DFT results

Si vacancy near the interface of SiO2 on 4H-SiC(11-20), 3.8 Å into the 4H-SiC from interface 2, at a site bonded to 4 C by DFT-HSE06 (remark: one site in one model; the defect moves or rebonds away from this site; this method missed its lab check; includes rebonding) => vertical level above valence band of 4H-SiC (charge 0 to -1) 2.97 eV, relaxation energy after the vertical transition (charge 0 to -1) 0.90 eV, vertical level above valence band of 4H-SiC (charge -1 to 0) 1.02 eV, relaxation energy after the vertical transition (charge -1 to 0) 1.06 eV, mass-weighted displacement ΔQ between the charge states (0/-1) 9.7 amu^½ Å